Computed values

Q: What does r2SCAN give for Sn3Ge3Se2STe3 (space group Cm) (remark: doubtful)?
A: The direction-averaged hole mass m_h (harmonic mean) is 0.152 mₑ.

Q: What does PBEsol give for the AgCrSeTe(11-20) surface (space group R3m) (7.5 Å film) (remark: doubtful: it includes the strain energy of another functional's geometry)?
A: The E_surf is 0.6 J/m².